tetrahedrite Cu₁₂Sb₄S₁₃ / r²SCAN / abs. cross section per particle volume (small sphere in water, 400–700 nm) 8.2 μm²/μm³ / abs. cross section per particle volume (small sphere in water, 700–1350 nm) 2.1 μm²/μm³
orthorhombic Al₄Pd₂SrBa (Amm2) / r²SCAN / abs. cross section per particle volume (small sphere in water, 400–700 nm) 27 μm²/μm³ / abs. cross section per particle volume (small sphere in water, 700–1350 nm) 7.2 μm²/μm³
monoclinic Pt₂RhLa₂Ca₂ (C2/m) / r²SCAN / abs. cross section per particle volume (small sphere in water, 400–700 nm) 21 μm²/μm³ / abs. cross section per particle volume (small sphere in water, 700–1350 nm) 8.2 μm²/μm³
monoclinic PdY₅S₄ (C2/m) / r²SCAN / abs. cross section per particle volume (small sphere in water, 400–700 nm) 37 μm²/μm³ / abs. cross section per particle volume (small sphere in water, 700–1350 nm) 7.7 μm²/μm³
Cu2Ag2Zn3 (C2/m) / r²SCAN / abs. cross section per particle volume (small sphere in water, 400–700 nm) 22 μm²/μm³ / abs. cross section per particle volume (small sphere in water, 700–1350 nm) 1.1 μm²/μm³
cubic SrBa₄Sb₃O₁₂ (Im3̄m) / r²SCAN / abs. cross section per particle volume (small sphere in water, 400–700 nm) 0.48 μm²/μm³ / abs. cross section per particle volume (small sphere in water, 700–1350 nm) 1.5 μm²/μm³
orthorhombic SnSr₂N₂ (Cmce) / r²SCAN / abs. cross section per particle volume (small sphere in water, 400–700 nm) 5.8 μm²/μm³ / abs. cross section per particle volume (small sphere in water, 700–1350 nm) 9.6 μm²/μm³
tetragonal AlGaCr (P4₂/mmc) / r²SCAN / abs. cross section per particle volume (small sphere in water, 400–700 nm) 7.5 μm²/μm³ / abs. cross section per particle volume (small sphere in water, 700–1350 nm) 3.9 μm²/μm³
hexagonal Ir₃HoB₂ (P6/mmm) / r²SCAN / abs. cross section per particle volume (small sphere in water, 400–700 nm) 14 μm²/μm³ / abs. cross section per particle volume (small sphere in water, 700–1350 nm) 4.8 μm²/μm³
tetragonal CuIr₃La₂Ge₄ (P4̄m2) / r²SCAN / abs. cross section per particle volume (small sphere in water, 400–700 nm) 21 μm²/μm³ / abs. cross section per particle volume (small sphere in water, 700–1350 nm) 5.7 μm²/μm³
orthorhombic AlGaNb (Cmcm) / r²SCAN / abs. cross section per particle volume (small sphere in water, 400–700 nm) 12 μm²/μm³ / abs. cross section per particle volume (small sphere in water, 700–1350 nm) 5.9 μm²/μm³
Pd7B3 (P63mc) / r²SCAN / abs. cross section per particle volume (small sphere in water, 400–700 nm) 19 μm²/μm³ / abs. cross section per particle volume (small sphere in water, 700–1350 nm) 5.4 μm²/μm³
rhombohedral Ni₂BiTe₃ (R3̄m) / r²SCAN+rVV10 / abs. cross section per particle volume (small sphere in water, 400–700 nm) 20 μm²/μm³ / abs. cross section per particle volume (small sphere in water, 700–1350 nm) 5.6 μm²/μm³
orthorhombic GaPd₂Ba₂ (Fdd2) / r²SCAN / abs. cross section per particle volume (small sphere in water, 400–700 nm) 24 μm²/μm³ / abs. cross section per particle volume (small sphere in water, 700–1350 nm) 6.2 μm²/μm³
monoclinic Mo₅Ti (C2/m) / r²SCAN / abs. cross section per particle volume (small sphere in water, 400–700 nm) 9.8 μm²/μm³ / abs. cross section per particle volume (small sphere in water, 700–1350 nm) 3.5 μm²/μm³
ScAuGe (P-6m2) / r²SCAN / abs. cross section per particle volume (small sphere in water, 400–700 nm) 11 μm²/μm³ / abs. cross section per particle volume (small sphere in water, 700–1350 nm) 3.0 μm²/μm³